Computed values

Task: estimate the r2SCAN meta-GGA result for Ag$_{2}$AsS$_{3}$(010) (Imm2) (17.1 Å thin film).
Answer: average distance from each atom to its closest neighbor 2.339 Å, film thickness t from the outermost nuclear positions 15.12 Å and minimum distance between any two atoms 2.190 Å